First-principles data

When monoclinic AuAg7InSn (Pm) is calculated with optB88-vdW (remark: doubtful: it includes the strain energy of another functional's geometry), the ΔEf is 0.1 eV per atom.